Simulation summary

Within harmonic transition-state theory on RPBE//rev-vdW-DF2, the decomposition of surface-bound Si2Cl6 to surface-bound SiCl2SiCl3 and Cl on Si-terminated CoSi2(111) bearing an Cl precoverage of 8.1 per nm² (A = 1.12 nm²) (remark: the surface itself rearranges; the saddle has no imaginary mode on a rigid slab; the layer rearranges into a higher form than its reference, and a lower one may exist; the saddle is mainly another motion than the bond's breaking; may be too fast, as any rise to the separated fragments isn't counted; the reactant is unbound in this method, so this means little) is found to have a log10 of the forward rate constant in s⁻¹ (200 °C) of -46.6, a log10 of the forward rate constant in s⁻¹ (300 °C) of -36.5 and a log10 of the forward rate constant in s⁻¹ (400 °C) of -29.3.

the reaction Ni(Me-amd)2* → Ni(CH3NC(CH3)NCH2)(Me-amd)* + H* on Ni/Si-terminated NiSi(111) precovered with 7.8 Ni per nm² (1.54 nm² cell, Me-amd: N,N'-dimethylacetamidinate) was studied in harmonic transition-state theory on rev-vdW-DF2 (remark: this method missed its lab check on clean surfaces' barriers; the surface itself rearranges; may be too fast, as any rise to the separated fragments isn't counted), where its log10 of the forward rate constant in s⁻¹ (200 °C) equals 4.5, its log10 of the forward rate constant in s⁻¹ (300 °C) equals 5.6, its log10 of the forward rate constant in s⁻¹ (400 °C) equals 6.4 and its log10 of the reaction probability per collision from the gas (300 °C) equals 0.0.